First-principles data

monoclinic Ti₂O(PO₄)₂ (C2/m) by r2SCAN meta-GGA -> net spin moment 0.0 μB/atom
YSbS3 (P21/m) by r2SCAN+D4 -> theoretical density 4.43 g/cm3
orthorhombic GaAsSe (Pnma) by rev-vdW-DF2 -> theoretical density 5.00 g/cm3, decomposition energy (negative if stable) 25 meV/atom
tetragonal CsIrP (P4/nmm) by the Boltzmann equation for a metal (on r2SCAN's electron-phonon coupling, with PBEsol's spin-orbit correction) -> r2SCAN electron mean free path at 300 K, including any spin-orbit correction 13.2 nm, r2SCAN electron-phonon resistivity at 300 K, SOC-corrected where applicable 27.96 uOhm cm, r2SCAN resistivity of a square wire of width 8 nm at 300 K, including any spin-orbit correction 41.3 uOhm cm, electron mean free time in the Drude model at 300 K 20.2 fs, resistivity along the most resistive direction divided by that along the least resistive (r²SCAN, any spin-orbit correction included) 11.21, phonon-limited resistivity at 300 K along the most conductive direction (r2SCAN, with any spin-orbit correction) 19.47 uOhm cm